crystal & symmetry & theory & formation energy [eV per atom] \\
\hline
Gd6Cu2ZnAg3 & I4mm & SevenNet-l3i5 (machine-learned potential) & -0.30 \\